- Cu2ScAlO4 (P-3m1, no. 164): hybrid DFT (HSE06) calculated band gap 3.3 eV
- BaSnO2Se (P4/mmm, no. 123): DFT (PBEsol) E_f -1.5 eV per atom
- tetragonal Mg2TiO4, under biaxial strain of -3% in the (001) plane: AM05 volume 10 Å³/atom
- Bi4S3Te3 (R3m, no. 160), +2% uniaxial strain parallel to [1-100]: DFT-LDA (remark: doubtful: the gap is so narrow that the bands may be inverted) conduction-band effective mass 0.17 m_e
- PtSn4 (Ccce, no. 68), +1.5% equibiaxial strain in (001), other strain components zero: DFT (PBEsol) average DOS within approximately ±0.2 eV of the Fermi level 0.341 states/eV per atom, average of the two in-plane principal stresses (tension taken as positive) 2.295 GPa
- rhombohedral Sb (R-3m): PBE+D3 lowest zone-centre optic mode frequency (negative when imaginary) 101.7 cm^-1
- HfPdSe4 (P2/m, no. 10), under biaxial strain of +3% in the (100) plane: DFT-LDA (remark: doubtful) average DOS within approximately ±0.2 eV of the Fermi level 0.280 states/eV per atom
- AuSn8Sb (C222, no. 21), under biaxial strain of +1.5% in the (001) plane: DFT (r2SCAN) volume 28 Å³/atom
- InS, free-standing 2D crystal, cell parameters taken from InSe: DFT (PBE) calculated band gap 1.0 eV
- NbW2MoSe8 (Pmm2), +1% uniaxial strain along [001]: rev-vdW-DF2 energy difference ΔE with respect to the unstrained lattice 1.068 meV atom⁻¹, uniaxial stress σ (positive in tension) 1.596 GPa
- NbTe2, sheet: DFT-LDA (remark: without LO-TO splitting) highest-frequency Γ mode without LO–TO splitting 278 cm^-1
- ZrSnSe4 (P-3m1): PET-OMat-S+D3(BJ) (machine-learned potential) volume 25 Å³/atom